Calculated properties

[GGA-PBEsol] rutile-type ZrO2(001) surface (P4_2/mnm, No. 136), film 6.5 angstroms in thickness: ionization energy = 6.51 eV
[GGA-PBEsol] trigonal ordered W0.5Mo0.5N(11-20) surface (P3m1, No. 156), film 5.8 angstroms in thickness: mean distance to the closest neighbouring atom = 1.955 Å, film thickness (nucleus to nucleus) = 4.652 Å, minimum nearest-neighbour distance = 1.916 Å
[HSEsol] 2H-ScCuO2(11-20) surface (P6_3/mmc, No. 194), film 8.0 angstroms in thickness: electron affinity = 1.44 eV
[DFT-LDA] rhombohedral ScGaAlInO6 (R3, No. 146), neutral Al-on-Sc antisite defect, 40-atom simulation cell, with respect to the elemental phases: formation enthalpy = 1.57 eV
[PBE0@PBE] monoclinic InGa5As6(010) surface (Cm, No. 8), film 6.1 angstroms in thickness: ionization energy = 5.71 eV
[HSE06@PBE] trigonal GaAl2P3(11-20) surface (P3m1, No. 156), film 3.9 angstroms in thickness: calculated E_gap = 2.89 eV
[GGA-PBEsol] rhombohedral ordered Cd0.5Mg0.5Al1.5Ga0.5O4 (R3m, No. 160) (remark: doubtful): directionally averaged hole effective mass (harmonic mean) = 1.211 m₀
[PBEsol+D3] monoclinic ordered In0.5Al0.5N (Cm, No. 8), substitutional Si impurity at the N site (next to 3 Al and 1 In), 1 in every 16, with +1% equibiaxial strain parallel to (10-10) in the ordered crystal's frame (remark: doubtful: it includes the strain energy of another functional's geometry): substitution energy = 4.81 eV
[GGA-PBEsol] orthorhombic ordered In0.5Al0.25Ga0.25P0.5As0.5 (Fmm2, No. 42): average distance from Al to its 4 nearest neighbors = 2.430 Å
[GGA-PBEsol] rhombohedral In3Al2NAs4(010) surface (R3m, No. 160), film 6.0 angstroms in thickness: ionization energy = 5.03 eV
[PET-OMAD-S (machine-learned potential)] orthorhombic In5N2P3 (Imm2, No. 44): B0 = 81 GPa
[GGA-PBE] trigonal ordered Sn0.25Si0.75C(11-20) surface (P3m1, No. 156), film 4.8 angstroms in thickness (remark: doubtful: it includes the strain energy of another functional's geometry): γ_surf = 2.28 J m⁻²